DFT results

BEEF-vdW run on TaMo₃S₄Se₄ (space group No. 1), Se-site As (site 3 of 4), substitution level 1/8 finished: electronic density of states near the Fermi level (within about 0.4 eV) = 0.449 states/eV per atom
DFT (PBEsol) run on Mo₄CoGaSe₂S₆ (space group No. 160) finished: electronic density of states near the Fermi level (within about 0.4 eV) = 0.473 states/eV per atom, near-EF spin polarization = -15.96 %, maximum local spin moment = 0.724 μB, mixing enthalpy with respect to F-43m Mo₄CoGaS₈ and F-43m Mo₄CoGaSe₈ = 4.184 meV per atom
TM run on ZrGe (space group Pnma), Al substituting for Ge, 1 in 16 finished: electronic density of states near the Fermi level (within about 0.4 eV) = 0.343 states/eV per atom
r2SCAN meta-GGA run on RbGeF₂Cl(0 1 0) slab (space group No. 11), 15.0 Å thick film finished: ionization potential (IP) = 6.1 eV